DFT results

Calculations on B2 AlCo(1 1 0) surface (#221) (t_film = 8.1 Å) with PBE yield a surface energy of 2.2 J m-2.
Calculations on rutile-type IrO2(1 0 0) surface (t_film = 11.2 Å) with PBE yield a workfunction of 6.0 eV.
With RPBE, we obtain for Te_Br in Li4Cl3Br (#65) (1 out of 4) (remark: doubtful: it includes the strain energy of another functional's geometry) a ΔE_sub of 3.1 eV.
With r2SCAN, we obtain for InAlO3(10-10) surface (#194) (t_film = 8.5 Å) an average nearest-neighbor distance ⟨d_NN⟩ of 1.902 Å, a film thickness (nucleus to nucleus) of 7.652 Å and a minimum distance between any two atoms of 1.748 Å.
With PBE, we obtain for NbTaSc2O8(0 1 0) surface (#65) (t_film = 3.5 Å) an average nearest-neighbor distance ⟨d_NN⟩ of 2.016 Å, a film thickness (nucleus to nucleus) of 2.505 Å and a minimum distance between any two atoms of 2.004 Å.
With PET-OMAD-S (machine-learned potential), we obtain for Ga2Li3(0001) surface (#166) (t_film = 9.2 Å) a surface energy of 1.8 J m-2.
Calculations on Ca_i (q = 0) in Ga4CaBaP4 (#164) (supercell size: 30 atoms) with r2SCAN+SOC yield a near-Fermi-level density of states (DOS, window half-width ≈ 0.4 eV) of 0.186 states/eV per atom.
Calculations on a (001)-cut slab of CaCl2 (thickness: approx. 10 Å) with r2SCAN yield a calculated E_g^dir of 5.817 eV.
Calculations on a sheet of 3R-MoS2 (R3m) (1 layer) with PBE0@PBE yield a CBM depth below vacuum of 3.5 eV. In the lab, MoS2 (P63/mmc) shows an electron affinity of 4 eV.
With vdW-DF, we obtain for NiPdSi2(0 1 0) surface (#31) (t_film = 16.1 Å) a workfunction of 4.8 eV.
Calculations on Al substituting for Si (next to 2 Ge, 3 Si, 2 V and 3 W) in VW2Ge3Si3 (Cm) (1 in 9) with PBE yield a near-Fermi-level density of states (DOS, window half-width ≈ 0.4 eV) of 0.319 states/eV per atom.
Calculations on a (1 0 0)-oriented surface of cassiterite (SnO2) (t_film = 9.5 Å) with PET-OMAD-S (machine-learned potential) yield a surface energy of 1.3 J m-2.